Simulation summary

compound  space group  case  functional  remark  result
bare Ru(0001)  -  reaction [C2H3O2]* + Ru(C6H6)(chd) → [C2H3O2]Ru(C6H6)* + chd (Ru(C6H6)(chd) = (benzene)(1,3-cyclohexadiene)ruthenium) at a full inhibitor layer of acetic acid (bound by AcOH → C2H3O2* + ½ H2; 7.6 per nm²), less one molecule per cell,, 1.57 nm² cell, gas at 10 Pa  transition-state theory on rev-vdW-DF2//r2SCAN+rVV10  not checked against measurements; from a constrained structure, not a true saddle; with estimated vibrations  log k (base 10, k in s⁻¹) for the surface reaction from the adsorbed state at 250 °C -13.9
an isolated pair of neutral Be and Nb atoms  -  lowest electronic state found, head-on collision, by centre-of-mass energy  scalar-relativistic Hartree-Fock  not checked against measurements  distance of closest approach at 1 eV 1.903 Å; distance of closest approach at 3 eV 1.672 Å; distance of closest approach at 10 eV 1.344 Å; distance of closest approach at 30 eV 1.039 Å; distance of closest approach at 100 eV 0.773 Å; distance of closest approach at 300 eV 0.546 Å
Sc-doped wurtzite AlN with Sc on 41.7% of cation sites  -  ε = +2% (biaxial), (0001) film, Al28Sc20N48 SQS supercell, collective wurtzite-to-wurtzite inversion via the layered-hexagonal geometry  PBEsol  not checked against measurements  transition-state energy for polarization switching, relative to the initial polar state 31.6 meV per formula unit; end-point energy difference of the switching path (final minus initial) at fixed dopant arrangement -1.5 meV per formula unit
α-cristobalite SiO2(101) surface with 4.9 Si-H groups per nm²  -  reaction HfCl4 → HfCl3* + Cl* (opening one of the surface's Si-O bonds), supercell area 1.63 nm², p_gas = 10 Pa  transition-state theory on r2SCAN+rVV10  this method missed its lab check on sticking probabilities; the product can fall back, so it assumes a further step that takes 1 s; with estimated vibrations  log10(r_net / s⁻¹) per site at 150 °C, competing reactions neglected -22.0; log10(r_net / s⁻¹) per site at 250 °C, competing reactions neglected -20.4; log10(r_net / s⁻¹) per site at 350 °C, competing reactions neglected -19.3; log10(r_net / s⁻¹) per site at 450 °C, competing reactions neglected -18.5
gas-phase ion-pair formation e⁻ + MgCl(NHtBu) → Mg(NHtBu)⁺ (rearranged) + Cl⁻ + e⁻  -  -  ωB97M-V//ωB97X-D3(BJ)  not checked against measurements  minimum energy thermochemically required for the reaction at 0 K 7.89 eV
gas-phase dissociation GaH2Ph → GaH2 + Ph  -  -  ωB97M-V//ωB97X-D3(BJ)  not checked against measurements  bond dissociation energy D_0 3.71 eV
individual Nb atom on substrate-free graphene with an isolated C monovacancy  -  -  HSE06+rVV10 on r2SCAN+rVV10 geometries  the same calculation in r2SCAN+rVV10 missed its lab check  Eb at the lowest-energy site, relative to the free atom (positive = bound) 8.23 eV; energy of the transition state for crossing the sheet, with the free atom as zero -4.03 eV; energy at the most stable site relative to an adatom on the pristine sheet -7.03 eV; energy of the penetration transition state referenced to the adatom on the pristine sheet -2.83 eV
H at the Σ5 (001) twist grain boundary in bcc Mo  -  one solute atom per 0.99 nm²  PBEsol  only its sign in r2SCAN was checked against measurements  effect of solute on work of separation, per solute atom, Rice-Wang (positive = cohesion-enhancing, negative = embrittling), ground-state solute site on either fracture surface -0.34 eV
Sn replacing Ga, plus added H, near the interface of an amorphous HfO2 layer on amorphous InGa3Zn2O8  -  1.4 Å into the a-InGa3Zn2O8 from interface 1  HSE06  one site in one model; includes a wider rearrangement of the stack; the passivant doesn't stay bonded at the defect; binding against interstitial H probably comes from the glass's unlike sites, not an attraction; not checked against measurements  Eb (positive if bound) vs. interstitial H 4.9 Å into amorphous InGa3Zn2O8, EF at mid-gap of amorphous InGa3Zn2O8 0.40 eV
Au-Al compound AuAl  P21/m, No. 11  substitutional Cl (Cl_Au) in the off-centre configuration, the 2e Au site whose nearest neighbor is Al at 2.61 Å, cell with β = 92°  PBEsol  not checked against measurements  ΔEf relative to the most stable Cl site (Au-rich limit set by E_f = 0 for a native defect) 0.00 eV; ΔEf relative to the most stable Cl site (Al-rich limit set by E_f = 0 for a native defect) 0.00 eV; relative formation energy of Cl (most stable site = 0) at chemical potentials midway between the two limits 0.00 eV
breaking of the Hf-O bond in a cluster model of HfO2, Hf(OH)3-OHf(OH)3, on reaction with HBr in the aqueous phase  -  microsolvated by 3 additional H2O, c(preassociated etchant) = 1 mol/L, entering ligand first adds to the metal center  r2SCAN-D4/SMD//B3LYP-D4  this method missed its lab check; the metal has fewer neighbors than in many solids, so may react far more easily than its film; the metal may hold too few waters; ωB97M-V's barriers on metals are below measured ones; forms with a further bridge, which can be much lower, were left out  Δ‡G at 25 °C (greatest increase from the reactants or any preceding local minimum) 50.2 kJ/mol; lg(k/s⁻¹) per bond from Eyring theory at 25 °C and c(preassociated etchant) = 1 mol/L 4.0
one Co atom on free-standing monolayer h-BN with a single B vacancy, at 4% biaxial tension  -  where it lands  r2SCAN+rVV10  this method missed its lab check  out-of-plane distance from the centre plane of the sheet 0.04 Å
an O vacancy holding one H in amorphous InGaZnO4 of low density (5.24 g/cm³)  -  mean over 3 sites with 2 In + 2 Zn around the site  HSE06  a learned potential made the glass; not checked against measurements; the RPA puts such levels lower in energy; some of its traps are shallow in r2SCAN, and may ionise in a larger cell  charge-state transition level (−1/+1) under the CBM -0.18 eV; EC − ε(+1/-1) after any downhill hop in each charge state -0.33 eV
an isolated pair of neutral N and Os atoms  -  lowest electronic state found, head-on collision, by centre-of-mass energy  scalar-relativistic Hartree-Fock  not checked against measurements  distance of closest approach at 300 eV 0.665 Å; distance of closest approach at 1000 eV 0.4642 Å; distance of closest approach at 3000 eV 0.313 Å
an isolated pair of neutral Ar and Sr atoms  -  lowest electronic state found  scalar-relativistic r2SCAN  -  energy spacing of the two most stable electronic configurations identified at an interatomic distance of 1.2 Å 0.13 eV; energy spacing of the two most stable electronic configurations identified at an interatomic distance of 1.3 Å 0.49 eV
Mg-Hf co-doped h-BN-like AlN (8.33% Mg, 8.33% Hf of cation sites), constrained to be planar  -  cell and ions relaxed to zero stress, single Al40Mg4Hf4N48 SQS cell  HSE06 on r2SCAN+rVV10 geometries  not checked against measurements  relative energy with respect to the wurtzite phase 143.9 meV per formula unit
amorphous HfO2 with 6.7 OH per nm²  -  reaction O-H* + Ru(PhEt)(Et-chd) → O-Ru(Et-chd)(PhEt·H)* (Ru(PhEt)(Et-chd) = (1-ethyl-1,4-cyclohexadiene)(ethylbenzene)ruthenium), 1.19 nm² cell, gas at 10 Pa  transition-state theory on HSE06-D3(BJ)//r2SCAN+rVV10  r2SCAN+rVV10 missed its lab check on sticking probabilities; a lower path may exist; crowded by its periodic images; one patch of a glass that a learned potential made; with estimated vibrations  log k (base 10, k in s⁻¹) for the surface reaction from the adsorbed state at 250 °C -7.5
dissociative ionization of gas-phase CF3OCH3 by electron impact to give CH3OCF2⁺ + F + 2e⁻  -  parent molecule: methyl trifluoromethyl ether  PBE0-D3(BJ)//ωB97X-D3(BJ)  -  minimum energy thermochemically required for the reaction at 0 K 12.56 eV
interstitial H near the interface of nitrided SiO2 on 4H-SiC(11-20)  -  3.8 Å into the 4H-SiC from interface 2, bonded to 1 C + 1 Si at charge +1, bonded to 3 Si at charge -1  TASK  one site in one model; the same calculation in HSE06 missed its lab check  position of the +1/-1 charge transition level relative to the valence-band maximum of 4H-SiC 1.48 eV
Si_Nb in NbSi2(10-12) (Si termination, depth 3.3 Å)  -  -  rev-vdW-DF2  this method missed its lab check on pure metals  substitutional formation energy E_form (Si supplied by solid silicon, Nb removed to solid niobium) 3.50 eV; solute segregation energy (zero at the corresponding site 4.1 Å deep, negative where this site is more stable) -0.48 eV
a-In2O3  -  In atom (neighbours O at 2.09, 2.23, 2.24, 2.34 and 2.58 Å; H at 1.83 Å; nearest metal In at 3.19 Å; 1.83 Å from the defect) at an O vacancy holding one H (charge -1; as H on metal; the missing O was bonded to 3 In; nearest metals In at 1.4 Å, In at 1.9 Å, In at 2.3 Å, In at 3.1 Å and In at 3.8 Å)  LAK ΔSCF on r2SCAN geometries  not checked against measurements; a learned potential made the glass; metals trap two of the electrons, and in HSE06 such forms are almost never as stable as charge +1; without the cell's charged background, about 0.2 eV higher per unit of positive charge  EB(In 3d) − ⟨EB(In 3d, defect-free film)⟩ 0.17 eV
gas-phase reaction InCl2(NH2) → InCl2 + NH2  -  -  PBE0-D3(BJ)  -  initial-state In-N bond length for the ligand that is lost 2.002 Å; cumulative Wiberg-Mayer bond order of the leaving ligand to the remaining fragment 0.95; relaxed force constant of the dissociating bond 258 N/m; Bader charge of the leaving ligand in the reactant -0.46 e; unrelaxed electronic dissociation energy 292 kJ/mol
tin–xenon neutral-atom pair in isolation  -  lowest electronic state obtained, classical binary collision, repulsive part of the potential only, energy in the centre-of-mass frame  scalar-relativistic CCSD(T)  not checked against measurements  diffusion cross section at 100 eV 6.06 Å²; diffusion cross section at 300 eV 3.79 Å²
gaseous WH3⁺  -  quintet, rearranged, cation of: tungsten trihydride  B2GP-PLYP-D3(BJ)//ωB97X-D3(BJ)  the singlet is spin-contaminated, so the true gap may differ much; a ground state's spin is unsure  singlet energy relative to the quintet (without ZPE) 0.49 eV
gallium aluminum nitride (GaAl7N8)  Cm, No. 8  W substituting for Ga (WGa), ordered alloy  r2SCAN  the spin is unsure  W site-projected magnetic moment inside the PAW augmentation sphere, defect charge +1 1.56 μB; W site-projected magnetic moment inside the PAW augmentation sphere, defect charge -2 2.89 μB
reaction CH* → C* + H* on Si-terminated C54-TiSi2(111)  -  -  harmonic transition-state theory on optB88-vdW//rev-vdW-DF2  the same calculation in rev-vdW-DF2 missed its lab check on barriers; the surface itself rearranges  log10 kb (s⁻¹ per site, unit coverages) at 300 °C 4.8
Cu3Ti-type Cu3Sn  -  with lattice parameters ordered a < b  r2SCAN + Boltzmann transport  this method missed its lab check  ρph along the a axis at 673 K 12.6 micro-ohm cm; b-axis phonon-limited resistivity at 673 K 14.4 micro-ohm cm; ρc(673 K), phonon-limited 16.0 micro-ohm cm; orientationally averaged phonon-limited resistivity at 673 K 14.2 micro-ohm cm
the reaction Rh(CH3)Cl2* + H* → RhCl2* + CH4* on Al/Rh-terminated RhAl(110)  -  -  optB88-vdW//rev-vdW-DF2  this method puts whole depositions too far uphill  reaction energy E_rxn, non-interacting separate adsorbates -0.55 eV
gaseous SiH3(OSiMe3)  -  name: (trimethylsiloxy)silane  ωB97X-D3(BJ)  -  distance between the central Si atom and a coordinating H atom 1.489 Å; distance between the central Si atom and a coordinating O atom 1.631 Å; smallest H-Si-H angle (at the central atom) 108 degrees; largest H-Si-H angle (at the central atom) 109 degrees; smallest H-Si-O angle (at the central atom) 109 degrees; largest H-Si-O angle (at the central atom) 111 degrees
TiN(111)/m-HfO2(001)/TiN(111) stack  -  Ti atom (bonded to 3 N at 2.10 to 2.11 Å and 2 O at 2.25 to 2.26 Å; in the electrode's outer plane) in a stack  r2SCAN ΔSCF  atoms' shifts narrowly missed their lab check; one small model of the interface  titanium 2p3/2 photoelectron binding energy Eb below the Fermi level, calibrated to one experimental reference line 454.75 eV; shift in Ti 2p binding energy from its average over the electrode's interior titanium atoms -0.45 eV
α-Al2O3  R-3c, No. 167  vacancy on the Al sublattice (VAl), charge +1, spin 1, about C1 symmetry, nucleus: Al with 6 O at 1.82 to 1.98 Å, 1.93 Å from the atom with the most spin  r2SCAN on HSE06 geometries  the state is in doubt  e²qQ/h of ²⁷Al 3.12 MHz; net unpaired spin inside the atomic Voronoi polyhedron -0.006 electrons
a-GaZnO (Ga:Zn = 1:1)  -  O atom (bonded to 4 Zn; 3.08 Å from the defect) at interstitial H (charge +1; as a hydroxyl; nearest metals Ga at 2.2 Å, Zn at 2.4 Å, Zn at 2.5 Å, Zn at 2.6 Å and Ga at 2.7 Å)  LAK on r2SCAN geometries  such values missed their lab check; a learned potential made the glass  ¹⁷O C_Q 3.24 MHz